We ran r²SCAN+rVV10 with HSE06 band edges on a tetragonal InGaAs₂(100) [zincblende (110)]/cubic MnO(100) heterostructure and found that its band offset VBM(film) − VBM(substrate) is 0.79 eV and its band offset CBM(film) − CBM(substrate) is -1.66 eV.
We ran r²SCAN with hybrid band edges on a-Al₂Si₂O₇ in contact with InP (remark: a learned potential made the glass; this method failed its lab check) and found that its band offset CBM(insulator) − CBM(semiconductor) is 4.414 eV and its band offset VBM(semiconductor) − VBM(insulator) is 2.811 eV.
We ran HSE on substitutional O on the N site at the AlN/GaN(0001) interface (2.85×10¹⁴ per cm²) and found that its energy for N-site substitution in the GaN interior with respect to the main interfacial site is -0.12 eV, its relative energy E_rel at the nitrogen site in the 4th atomic plane of GaN (main interface site as reference) is 0.00 eV, its site energy when replacing nitrogen in the second atomic layer of GaN, with the main interface site taken as zero is 0.09 eV and its energy for N-site substitution in the AlN interior with respect to the main interfacial site is 0.43 eV.
We ran r²SCAN+rVV10 with HSE06 band edges on a rhombohedral RbDyS₂(101̄4)/ferroelectric orthorhombic HfO₂(110) heterostructure (remark: 4f levels left out) and found that its band offset VBM(film) − VBM(substrate) is 2.16 eV and its band offset CBM(film) − CBM(substrate) is -0.74 eV.
When a tetragonal InPS₄(100)/tetragonal CdZnTe₂(001) [zincblende (100)] heterostructure is calculated with r²SCAN+rVV10 with HSE06 band edges, the band offset VBM(film) − VBM(substrate) is -2.38 eV and the band offset CBM(film) − CBM(substrate) is -0.44 eV.
We ran r²SCAN+rVV10 on hexagonal NbSi₂(101̄0) deposited on cubic InSb(110) and found that its shortest distance across the interface is 2.72 Å and its interface dipole is -0.73 eV.
When P63/mmc Tb(0001) on Pnnm Pd2B(110) is calculated with r²SCAN+rVV10, the separation work is 3.37 J/m², the shortest distance across the interface is 2.76 Å and the contact potential V_c is -0.97 eV.
When Al in contact with 3C-SiC(110) is calculated with r²SCAN, the interface energy is 1.85 J/m².
We ran r²SCAN+rVV10 on the Pt(001)–KTaO₃(110) interface (remark: this method failed a lab check: a work of adhesion's change between two substrates) and found that its ideal work of separation (W_sep) is 1.12 J/m², its adhesion energy W_ad (capped at twice the metal's surface energy) is 1.12 J/m² and its contact angle θ is 124 °.
When crystalline VN on an a-Al₂O₃ substrate is calculated with r²SCAN (remark: a learned potential made the glass; this method failed its lab check), the gate electrode EWF is 4.089 eV.
We ran HSE06 with r²SCAN's spin-orbit shift on a SiH/HfNBr van der Waals heterostructure and found that its calculated band gap E_g of the bottom layer is 2.972 eV and its calculated band gap E_g of the top layer is 2.907 eV.
When crystalline Pt₃Nb on an a-HfO₂ substrate is calculated with r²SCAN (remark: a learned potential made the glass; this method failed its lab check), the gate electrode EWF is 4.603 eV.